compound & symmetry & system & method & distance from the P atom to its nearest neighbour, O (charge +7) [Å] & displacement of the P atom from the lattice site (charge +7) [Å] \\
\hline
monoclinic ZrO2 & #14 & phosphorus-for-oxygen substitution, at the 4e position, surrounded by 3 zirconium and 1 oxygen atoms averaging 2.21 Å away & HSE06 & 1.57 & 2.30 \\